compound & symmetry & case & method & remark & result \\
\hline
amorphous InGaZnO4 (cooled at 270 K/ps) & - & In atom (bonded to 5 O at 2.00 to 2.48 Å), defect-free, quenched sample 6 & r2SCAN meta-GGA & such values missed their lab check, which had only other elements; a learned potential made the glass & ¹¹⁵In nuclear quadrupole coupling constant (C_Q) 366 MHz; electric field gradient asymmetry parameter 0.13 \\
α-cristobalite SiO2(101) slab with single (Q3) silanols at a coverage of 4.9 nm⁻² & - & surface Si atom (bonded to 3 O, and to Si of the adsorbate; 1.4 Å below the adsorbate-free surface's top heavy atom) beside reacted SiCl2 (turned into Cl2HOSi (with OH from the slab, on Si)), coverage = 0.61/nm2 & r2SCAN on r2SCAN+rVV10 geometries & other products may be lower & net Bader charge of the silicon atom in the ground state 2.59 e; final-state partial charge on Si from Bader analysis, including the charge of the core hole 2.20 e \\
HfO2 & Pca21 & F on O's site next to N on O's site, in its lowest form at each charge & r2SCAN meta-GGA & not checked against measurements & minimum principal component of the elastic dipole tensor for q = 0 (positive = expansive) -1.6 eV; middle principal value of the elastic dipole tensor P_ij at q = 0 (positive = expands the crystal) 5.1 eV; largest principal value of the elastic dipole tensor in charge state 0 (positive for lattice expansion) 6.0 eV \\
amorphous oxide with a metal composition of In:Ga:Zn = 2:1:3 & - & In atom (bonded to 5 O; to 6 O without the defect; 2.92 Å from the defect) at interstitial H (charge -1; as H on metal; nearest metals Zn at 1.6 Å, Zn at 1.7 Å, In at 2.9 Å, In at 3.1 Å and Zn at 3.3 Å) & r2SCAN meta-GGA & not checked against measurements; a learned potential made the glass; usually not the lowest form at this charge; without the cell's charged background, about 0.2 eV higher per unit of positive charge; with the core hole its sign may differ & initial-state In 1s core-level binding energy shift relative to the In average in the defect-free film 0.45 eV; initial-state In 1s core-level binding energy shift relative to the same atom in the defect-free structure -0.16 eV \\